Formula; Case; Method; Remark; C 1s ΔBE vs. C bonded to 3 H and O in MeOH gas [eV]
silanol-terminated SiO2 (α-cristobalite, (101) face) with 4.9 single ≡Si–OH sites per nm²; "C atom (in CH3Cl3MoO; bonded to 3 H and O) of the adsorbed product of the step O-MoCl4* + MeOH → O-MoCl3(OMe)* + HCl (earlier: MoCl5 binds at O-H and loses Cl as HCl), coverage 0.61 × 10¹⁴ cm⁻²"; PBEsol ΔSCF on r2SCAN+rVV10 geometries; "not checked against measurements; the product may have lower forms"; -0.13